1. luzonite-type In₀.₂₅Ga₀.₇₅N: HSE06 (remark: doubtful: it includes the strain energy of another functional's geometry) energy of mixing from GaN and InN in the F-43m structure 44.83 meV/atom
2. cubic ordered In₀.₇₅Ga₀.₂₅N (P4̄3m): LDA (remark: doubtful: it includes the strain energy of another functional's geometry) energy of mixing from GaN and InN in the F-43m structure 24.10 meV/atom